1. the aqueous cleavage of the In-N bond of InF2(H2O)-NHIn(OH)2(H2O) (a cluster model of InN) by HF, 3 further explicit waters, etchant at 1 mol/L, a path on which the metal first binds the new group: PBE0-D3(BJ)/SMD//B3LYP-D4 (remark: this method missed its lab check; the change with temperature is unreliable; the metal has fewer neighbors than in many solids, so may react far more easily than its film; the metal may hold too few waters; ωB97M-V's barriers on metals are below measured ones; forms with a further bridge, which can be much lower, were left out) log10 of the Eyring rate constant per bond (s⁻¹) at 80 °C and 1 M etchant 2.3
2. the aqueous cleavage of the Zn-S bond of Zn(OH)(H2O)2-SH (a cluster model of ZnS) by HCl, 3 further explicit waters, etchant at 1 mol/L, its parts already together, a path on which the metal first binds the new group: LC-ωPBE-D3(BJ)/SMD//B3LYP-D4 (remark: this method missed its lab check; the change with temperature is unreliable; the metal has fewer neighbors than in many solids, so may react far more easily than its film; the metal may hold too few waters; ωB97M-V's barriers on metals are below measured ones) log10(k_Eyring/s⁻¹) per bond at 80 °C with 1 mol/L pre-associated etchant 2.7
3. Si(OH)₂F–OSi(OH)₃ + H₃O⁺(aq) (Si–O acid hydrolysis, SiO₂ cluster model), etchant 1 mol dm⁻³, 1 additional explicit solvent water, associative mechanism: ωB97M-V/C-PCM//B3LYP-D4 (remark: this method missed its lab check; the change with temperature is unreliable; with so few waters the barrier may be far off) log10 of the Eyring rate constant per bond (s⁻¹) at 80 °C and 1 M etchant -1.5, log10 of the Eyring rate constant per bond (s⁻¹) at 160 °C and 1 M etchant -0.6
4. Si(OSiH₃)₂(NH₂)-NHSiH₃ + H₂F₃⁻ reaction in water (Si–N cleavage, silicon oxynitride cluster model), extra explicit waters: 3, etchant: 1 M, mechanism: associative: ωB97M-V/C-PCM//B3LYP-D4 (remark: this method missed its lab check; the change with temperature is unreliable; probably overstates the barrier, as another protonated group would leave first; ωB97M-V's Si-N barriers are far below those from measured etch rates) log10 of the Eyring rate constant per bond (s⁻¹) at 80 °C and 1 M etchant 3.5
5. aqueous oxidation of the Si-Si bond of SiH(OH)-SiH2 in the ring SiH(OH)(SiH2)3 (a cluster model of amorphous silicon) by HO2⁻, 3 additional explicit water molecules, 1 M etchant, stepwise oxidation: DLPNO-CCSD(T)/CBS//B3LYP-D4 plus ωB97M-V/SMD solvation (remark: this method missed its lab check; the change with temperature is unreliable) log10 of the Eyring rate constant per bond (s⁻¹) at 80 °C and 1 M etchant 8.5
6. Si-Si bond oxidation in an aqueous medium with ClO⁻ as the oxidant (silicon represented by a Si(SiH₃)₃-SiH₃ cluster), 3 additional explicit water molecules, 1 M etchant, stepwise oxidation: ωB97M-V/C-PCM//B3LYP-D4 (remark: this method missed its lab check; the change with temperature is unreliable; only the oxidant's O transfer was searched, and its Cl transfer may be much faster) log10 of the Eyring rate constant per bond (s⁻¹) at 80 °C and 1 M etchant 3.6
7. attack of F⁻(aq) that cleaves the Zr–O linkage in ZrF₃–OSi(OH)₃ (a molecular model of zirconium silicate), microsolvated by 3 extra waters, 1 mol/L etchant, metal binds the entering ligand first: LC-ωPBE-D3(BJ)/SMD//B3LYP-D4 (remark: this method missed its lab check; the change with temperature is unreliable; rough, as its top isn't a saddle; the metal has fewer neighbors than in many solids, so may react far more easily than its film; the metal may hold too few waters; ωB97M-V's barriers on metals are below measured ones; forms with a further bridge, which can be much lower, were left out) log10 of the Eyring rate constant per bond (s⁻¹) at 80 °C and 1 M etchant 5.4
8. the aqueous cleavage of the Si-N bond of Si(NH2)2(OH)-NHSiH3 (a cluster model of silicon nitride) by H3PO4, 3 further explicit waters, etchant at 1 mol/L, associative path: LC-ωPBE-D3(BJ)/SMD//B3LYP-D4 (remark: this method missed its lab check; the change with temperature is unreliable; probably overstates the barrier, as another protonated group would leave first; ωB97M-V's Si-N barriers are far below those from measured etch rates) log10 of the Eyring rate constant per bond (s⁻¹) at 80 °C and 1 M etchant 5.3